First-principles data

The reaction Mo(cht)(CO)2* + H2 → MoH(CO)2(cht·H)* (and then MoC9H10O2 leaves to the gas) on AlN(0001), with NH2 on three in four of the top Al atoms and NH3 on the rest, carrying the product of Mo(cht)(CO)3 → Mo(cht)(CO)2* + CO (at a gas pressure of 10 Pa, in a 1.00 nm² simulation cell) was studied in transition-state theory on optB88-vdW//r²SCAN+rVV10 (remark: not checked against measurements; an upper limit; the polar slab has an unscreened field), where its log10 of the net turnover frequency in s⁻¹ at 150 °C, neglecting competing reactions equals -13.3, its log10 of the net turnover frequency in s⁻¹ at 250 °C, neglecting competing reactions equals -10.1, its log10 of the net turnover frequency in s⁻¹ at 350 °C, neglecting competing reactions equals -7.9 and its log10 of the net turnover frequency in s⁻¹ at 450 °C, neglecting competing reactions equals -6.3.
The initial uptake of SiCl4 with no inhibitor on Ge(100)-(2×1):H with one H per dimer atom versus amorphous SiO2 with 4.1 OH nm⁻² (gas-phase precursor at a pressure of 10 Pa) was studied in transition-state theory on optB88-vdW//r²SCAN+rVV10 (no better than guessing on published processes) (remark: r2SCAN+rVV10 missed its lab check on sticking probabilities; first steps on ideal surfaces, not a film's selectivity; one patch of a glass that a learned potential made; the limits are for a further step that takes 1 s or no time; the reference surface relaxed to a lower form; the slab has a lower form; this approach missed its lab check on selectivity), where its lower bound on log10 of the ratio of the uptake rate on H-terminated Ge to that on SiO2 at 400 °C equals -4.1, its lower bound on log10 of the ratio of the uptake rate on H-terminated Ge to that on SiO2 at 500 °C equals -3.5, its lower bound on log10 of the ratio of the uptake rate on H-terminated Ge to that on SiO2 at 600 °C equals -2.9, its upper bound on log10 of the ratio of the uptake rate on H-terminated Ge to that on SiO2 at 400 °C equals -2.4, its upper bound on log10 of the ratio of the uptake rate on H-terminated Ge to that on SiO2 at 500 °C equals -2.0 and its upper bound on log10 of the ratio of the uptake rate on H-terminated Ge to that on SiO2 at 600 °C equals -1.6.